Computed values

beta-Ga2O3 in C2/m, Si on Ga's site next to Zn on Ga's site, charge +1, spin 1/2, on the Ga site with 4 O at a mean 1.84 Å and the Ga site with 4 O at a mean 1.84 Å, about C1 symmetry, nucleus: Ga with 4 O at 1.82 to 1.87 Å, 3.26 Å from the atom with the most spin by r²SCAN on HSE06 geometries (remark: the isotropic part lacks core polarization; in a test radical the isotropic part was over 25% off the all-electron value) -> isotropic hyperfine parameter a(⁶⁹Ga) -33.3 MHz, ⁶⁹Ga anisotropic hyperfine parameter b (A∥ = a + 2b) 0.71 MHz